ZnCa2SrO4 in Cmcm, no. 63 by r2SCAN meta-GGA -> distance to the convex hull 38 meV per atom, cohesive energy 5.08 eV/atom, density ρ 4.38 g cm⁻³
CrAg3O4Cl in P4/nmm, no. 129 by r2SCAN meta-GGA -> distance to the convex hull 4 meV per atom, cohesive energy 3.80 eV/atom, density ρ 5.54 g cm⁻³